Computed values

Experiment gives InSb (zincblende, F-43m) a band gap of 0.17 eV (300 K). indium antimonide (InSb) (space group P3m1) was studied in PBE0+SOC, where its computed widest gap near the Fermi level equals 0.614 eV and its computed gap between filled and empty levels equals 0.614 eV.
A (001)-oriented surface of intermetallic MgIn$_4$Ga$_4$ (space group I4/mmm) (4.7 Å thick) was studied in HSE (remark: doubtful), where its computed smallest direct gap equals 0.448 eV.
A (100)-oriented surface of intermetallic HfMo$_2$Ga$_2$ (space group P4/mbm) (10.3 Å thick) was studied in PBEsol+DMFT, where its largest lasting moment of a d shell in the paramagnet equals 0.231 μB, its largest instantaneous moment of a d shell equals 1.844 μB and its mass enhancement of the quasiparticles equals 1.125.
Sc4Nb6Ge5As (space group Amm2) (far pair) was studied in HSE (remark: doubtful: it includes the strain energy of another functional's geometry), where its interaction energy of the pair (negative for attraction) equals -0.012 eV.
The In$_\text{Sn}$ defect (site 3 of 3) in NbSn$_3$S$_7$Se (space group P3m1) (1 of 9 replaced) was studied in r2SCAN+SOC, where its density of states within about 0.4 eV of the Fermi level equals 0.337 states/eV per atom.
intermetallic Pt$_5$Ni$_4$Cu (space group P4/mmm) was studied in MACE-MPA-0 (machine-learned potential), where its volume equals 13 Å³/atom.
A (10$\bar{1}$1)-oriented surface of intermetallic Co$_2$AgSn$_4$ (space group R$\bar{3}$m) (7.1 Å thick) was studied in GGA-PBEsol, where its density of states within about 0.2 eV of the Fermi level equals 0.692 states/eV per atom.
The Cd$_\text{Mg}$ defect (8-fold site) in intermetallic Mg$_5$Au$_3$ (space group P6$_3$/mcm) (1 of 20 replaced) was studied in GGA-PBEsol (remark: doubtful), where its density of states within about 0.4 eV of the Fermi level equals 0.326 states/eV per atom.